Task: estimate the DFT-r2SCAN result for AgPS4Zn (I-4, No. 82).
Answer: vibrational free energy (50 K) 43 meV/atom, vibrational free energy (100 K) 39 meV/atom, vibrational free energy (200 K) 21 meV/atom, vibrational free energy (298 K) -6 meV/atom, vibrational free energy (600 K) -129 meV/atom and vibrational free energy (1000 K) -351 meV/atom

Task: estimate the DFT-r2SCAN result for La(SeO3)2 (C2/c) (remark: has imaginary modes; without LO-TO splitting).
Answer: highest zone-center phonon 810 cm⁻¹

Task: estimate the DFT-r2SCAN result for Li3CeSb2 (lithium cerium antimonide) (P-3m1, No. 164).
Answer: rms displacement at 298 K (Li, c) 0.154 Å, rms displacement at 298 K (Li, perpendicular to c) 0.143 Å, rms displacement at 298 K (Ce, c) 0.087 Å, rms displacement at 298 K (Ce, perpendicular to c) 0.089 Å, rms displacement at 298 K (Sb, c) 0.095 Å and rms displacement at 298 K (Sb, perpendicular to c) 0.092 Å

Task: estimate the DFT-r2SCAN result for CNSc4Sn2 (P-3m1, No. 164).
Answer: superconducting temperature at other mu star (0.10) 0.14 K and superconducting temperature at other mu star (0.16) 0.00 K

Q: What does r2SCAN+rVV10 give for Sr3In2As4 (strontium indium arsenide) (Pnnm, No. 58) (absolute temperature 600 K)?
A: The median free path (heat carriers) is 14 nm, the median speed (heat carriers) is 2.0 km/s and the median lifetime (heat carriers) is 5.6 ps.

Q: What does DFT-r2SCAN give for ClCu3S3Te (R3m, No. 160) (absolute temperature 300 K)?
A: The lattice thermal conductivity (a) is 1.6 W/(m K), the lattice thermal conductivity (b) is 1.6 W/(m K) and the lattice thermal conductivity (c) is 1.1 W/(m K).

Q: What does DFT-r2SCAN give for O7Si2Tl6 (P-3, No. 147)?
A: The highest polar longitudinal frequency is 1043 cm-1.

Q: What does DFT-r2SCAN give for Gd2HfO5 (Pnma) (at 300 K)?
A: The lattice thermal conductivity within one 100 nm grain (a) is 2.5 W/(m K), the lattice thermal conductivity within one 100 nm grain (b) is 5.6 W/(m K) and the lattice thermal conductivity within one 100 nm grain (c) is 2.5 W/(m K).

Q: What does PBEsol+U give for perovskite EuFeO3?
A: The static dielectric constant is 29.2.

Q: What does DFT-r2SCAN give for Dy2S3 (Pnma)?
A: The highest phonon frequency is 345 cm-1, the mean phonon frequency is 189 cm-1, the Debye temperature of the mean phonon frequency is 362 K, the widest phonon gap is 9 cm-1, the zero point energy is 35.1 meV/atom and the isochoric specific heat at 298 K is 0.273 J/(g K).
As measured, it has a Debye temperature of 370 K (α).

Q: What does DFT-r2SCAN give for monocalcium silicate (CaSiO3) (P21/m, No. 11)?
A: The static dielectric constant is 7.9.
When CaSiO3 (wollastonite, P-1) is measured, the static permittivity is 6.17 (293 K).

Q: What does DFT-r2SCAN give for La2PtO4 (lanthanum platinum oxide) (Cmce, No. 64) (absolute temperature 600 K)?
A: The lattice thermal conductivity is 3.6 W/(m K), the isotopically pure lattice thermal conductivity is 3.6 W/(m K), the lattice thermal conductivity in 100 nm grains is 3.1 W/(m K), the lattice thermal diffusivity is 1.4 mm²/s, the isochoric heat capacity is 2.59 MJ/(m³ K) and the heat capacity weighted anharmonic linewidth percent of frequency is 7.4.

Q: What does DFT-r2SCAN give for 19H-carborundum (P3m1, No. 156)?
A: The static dielectric constant is 9.9.
Experimentally, SiC (phase not stated) has a static permittivity of 10 (labelled high frequency).

Task: estimate the r2SCAN+rVV10 result for Al2BiP (aluminum bismuth phosphide) (I-42d, No. 122).
Answer: rms displacement along one axis at 0 K (Al) 0.054 Å, rms displacement along one axis at 0 K (Bi) 0.035 Å and rms displacement along one axis at 0 K (P) 0.050 Å

Task: estimate the r2SCAN+rVV10 result for GdGeKS4 (P21, No. 4).
Answer: rms displacement along one axis at 298 K (K) 0.164 Å, rms displacement along one axis at 298 K (Gd) 0.104 Å, rms displacement along one axis at 298 K (Ge) 0.102 Å and rms displacement along one axis at 298 K (S) 0.117 Å

Q: What does r2SCAN with spin–orbit coupling give for MgSb4Te7 (P-3m1, No. 164) (remark: The undoped crystal's own electrons and holes change the coefficient by 10 μV/K or more up to 10¹⁸ per cm³ at 300 K, up to 10¹⁹ at 600 K and up to 10²⁰ at 900 K, and the second set's often at heavier doping and lower temperature too. Those values, of which some even have their sign reversed, hang on the gap, and on giving electrons and holes the same relaxation time. r2SCAN can close a real gap. HSE06 gives these bands a gap of 0.12 eV)?
A: The undoped carriers of each sign (300 K) is 6.1e+17 per cm³, the undoped carriers of each sign (600 K) is 4.3e+18 per cm³ and the undoped carriers of each sign (900 K) is 1.4e+19 per cm³.